{"compound": "amorphous SiO₂ with 4.1 OH/nm²", "system": "reaction O-H* + Hf(MeCp)2Me(OMe) → O-Hf(MeCp)2Me* + MeOH (Hf(MeCp)2Me(OMe) = methoxo(methyl)bis(methylcyclopentadienyl)hafnium) at a full inhibitor layer of butylphosphonic acid (bound by BuPO3H2 + OH* → PC4H10O3* + H2O; 3.4 per nm²), less one molecule per cell,, 1.45 nm² periodic slab, gas held at 10 Pa", "method": "transition-state theory on ωB97M-V//r2SCAN+rVV10", "remark": "not checked against measurements; a spectator ligand has slipped on or left its metal; from a constrained structure, not a true saddle; one patch of a glass that a learned potential made; the separated products may be too high; the slab has a lower form; with estimated vibrations", "log10 of the net turnover frequency in s⁻¹ at 150 °C, neglecting competing reactions": -10.4, "log10 of the net turnover frequency in s⁻¹ at 250 °C, neglecting competing reactions": -9.4, "log10 of the net turnover frequency in s⁻¹ at 350 °C, neglecting competing reactions": -8.6}